Calculated properties

With the study of adsorption in HSE06+D4 (starting from r2SCAN's structures), we obtain for the monoclinic Pd₅S₂(100) surface in #15 (slab: large) an adsorption energy ΔE_O calculated with HSE06+D4 of 1.82 eV.
With r2SCAN+rVV10, we obtain for trigonal NiMo₂S₄ in #164 a mass density of 5.72 g/cm³, an energy relative to competing phases of 194 meV/atom, an E_coh of 4.83 eV atom⁻¹ and an electronic DOS g(EF) of 0.42 per eV per atom.
With r2SCAN+rVV10, we obtain for tetragonal ordered CdTe₀.₅Se₀.₅ in #115 a Wulff shape elongation of 1, an equilibrium crystal shape (ECS) flatness of 1.01, a Wulff area fraction of the main facet family of 64 %, a mean specific surface energy of the Wulff polyhedron of 0.407 J m-2, an energy of formation for a particle 5 nanometres in size of -0.503 eV atom⁻¹ and a sphericity Ψ of the equilibrium particle shape of 0.92.
With the study of a defect (r2SCAN, against HSE06's band edges), we obtain for interstitial Mg in La3GaO6 in Cmc21 a defect formation energy E_f (EF at midgap, most favorable chemical potentials) of 1.61 eV and a formation energy of the interstitial with the Fermi level at midgap, referenced to the pure element of -0.47 eV.
With DFT-r2SCAN, we obtain for the (111) surface of LaGeBi in Cmcm an E_vac − EF of 3.64 eV.
With DFT-r2SCAN, we obtain for a neutral N vacancy in Zr6CN5 in C2/m (N-rich) an E_f of 3.49 eV.
With DFT-PBEsol, we obtain for orthorhombic Nd₃B₂N₄ in #71 (remark: 4f levels left out) a theoretical band gap of 0.00 eV.
With DFT-r2SCAN, we obtain for hexagonal Zr₇Co₃ in #186 a total magnetic moment per atom of 0.00 μB/atom.
Calculations on monoclinic Rb₂Y₂B₂TeO₁₀ in #14 with DFT-r2SCAN yield a theoretical Eg^dir of 3.86 eV.
With DFT-r2SCAN, we obtain for the cubic Nb₆OsPd(221) surface in #200 an E_vac − EF of 3.82 eV.
With G0W0 from r2SCAN, we obtain for tetragonal Na₅TlF₈ in #82 a one-shot GW band gap of 7.36 eV.
Calculations on Mg4NiO4(OH)2 in R-3m with r2SCAN+U+rVV10 yield an exfoliation energy (E_exf) of 40.2 meV/Å² and an exfoliation energy per unit area without the van der Waals term of 21.7 meV/Å².
Calculations on Hf3TaN2 in P21/m with DFT-r2SCAN yield an E_f of -1.27 eV atom⁻¹.
With DFT-HSE06, we obtain for cubic Cs₂GeCl₆ (cesium hexachlorogermanate) in #225 a theoretical Eg^dir of 3.46 eV.
With r2SCANh, we obtain for Cu6TiMoSe8 in P-42m an E_f of -0.58 eV atom⁻¹.
Calculations on hexagonal LaRu₃B₂ in #191 with DFT-PBEsol yield a shear elastic modulus of 106 GPa and a Young modulus of 275 GPa.